Calculated properties

Al3Ti (I4/mmm), interstitial hydrogen atom (H_i), D0_22 structure by RPBE + defect scattering theory (remark: not checked against measurements) -> Tr(Δρ0)/(3c) (c → 0) 1.26 μΩ cm per at.%
pristine TiN(100), reaction HfCl4 → HfCl3* + Cl* at a full inhibitor layer of acetylacetone (enol) (bound by Hacac → C5H7O2* + ½ H2; 3.4 per nm²), 1.78 nm² surface unit cell by optB88-vdW//r²SCAN+rVV10 (remark: not checked against measurements) -> reaction energy with the products still adsorbed, referenced to the separated reactants 0.12 eV